Simulation summary

1. rhombohedral KNbO3 (R3m), In substituting for Nb, 1 in 7: r2SCAN-L (remark: doubtful: it includes the strain energy of another functional's geometry) substitutional energy 7.6 eV